DD-PBE0 on HSE06 geometries gives a C_O-K_i pair in α-quartz silica (P3221) (charge +1, spin 1, about C1 symmetry, nucleus: K with 6 O at 2.43 to 2.85 Å and 1 C at 2.75 Å, part of the defect, 2.75 Å from the atom with the most spin) a ³⁹K nuclear quadrupole coupling constant (NQCC), eQV_zz/h of -5.47 MHz and a Voronoi spin population of the atom of 0.034 electrons.